DFT results

- SrAl2S4 (No. 66), (023) facet, top layer AlS, then S, from the bulk band edges: r²SCAN conduction band minimum below the vacuum level 2.2 eV
- CuAlTeSe (No. 24), (110) facet, top layer CuAlSe2, then CuAlTe2, from the bulk band edges: r²SCAN conduction band minimum below the vacuum level 4.0 eV
- Li7NbO6 (No. 146), (0001) facet, top layer 3 Li, then 3 O and Nb, from the bulk band edges: HSE conduction band minimum below the vacuum level -0.1 eV
- YIrF7 (No. 14), (100) facet, top layer F, then F, from the bulk band edges: r²SCAN conduction band minimum below the vacuum level 7.3 eV